DFT results

* amorphous InGaZnO4 (cooled at 270 K/ps), In atom (neighbours O at 2.02, 2.06, 2.12 and 2.13 Å; H at 2.06 Å; nearest metal Zn at 3.27 Å; 2.06 Å from the defect) at an O vacancy holding one H (charge 0; as H on metal; the missing O was bonded to 1 In, 1 Ga and 1 Zn; nearest metals Ga at 1.3 Å, Zn at 2.2 Å, In at 2.3 Å, In at 3.1 Å and Ga at 3.5 Å): r²SCAN (remark: not checked against measurements; a learned potential made the glass; it may ionize in a larger cell; this method's Ga and In couplings were 30 to 70% too small in two measured radicals; the isotropic part lacks core polarization; this form is never the stable one in HSE06) isotropic hyperfine interaction with the indium-115 nucleus 280 MHz, ¹¹⁵In HFCC (smallest-magnitude principal component) 263 MHz, ¹¹⁵In HFCC (intermediate-magnitude principal component) 265 MHz, principal hyperfine parameter Aii of ¹¹⁵In (largest in magnitude) 311 MHz